DFT results

(100) PdSc₃Ge₃ surface [C2/m], thickness t = 9.5 Å by DFT-r2SCAN -> specific surface energy 1.51 J/m^2
YGe2NbO6 [Amm2], (010) surface, 9.3 Å film by DFT-HSE06 -> specific surface energy 0.55 J/m^2
(110) GaAsO₄ surface [C222₁], thickness t = 15.0 Å by DFT-PBEsol -> specific surface energy 0.66 J/m^2
(112̄0) InSbTe₂ surface [R3m], thickness t = 4.3 Å by PET-OMat-S (machine-learned potential) -> specific surface energy 0.15 J/m^2